HSE06 ΔSCF on r2SCAN geometries predicts that a pair made of B replacing Si and B replacing C in 4H-silicon carbide (4H polytype, charge 0, on the C site with 4 Si at 1.89 Å and the Si site with 4 C at 1.89 to 1.90 Å, atom: B with 3 Si at 1.92 Å, part of the defect) (remark: such values missed their lab check, which had only other elements) has a B 1s core-level binding energy shift relative to substitutional B on the Si site in charge state -1 of -1.32 eV. HSE06 ΔSCF on r2SCAN geometries predicts that a pair made of Ge replacing Al and B replacing Al in 2H-aluminum nitride (charge -1, atom: B with 3 N at 1.39 to 1.57 Å, part of the defect) (remark: such values missed their lab check, which had only other elements) has a B 1s core-level binding energy shift relative to substitutional B on the Al site in charge state 0 of -2.07 eV. HSE06 ΔSCF on r2SCAN geometries predicts that a pair made of S replacing N and C replacing N in boron nitride in F-43m, No. 216 (charge 0, atom: B with 1 C at 1.54 Å, 2 N at 1.55 Å and 1 S at 1.78 Å, 1.5 Å from the defect) (remark: such values missed their lab check, which had only other elements) has a B 1s XPS chemical shift relative to the defect-free host of -1.40 eV.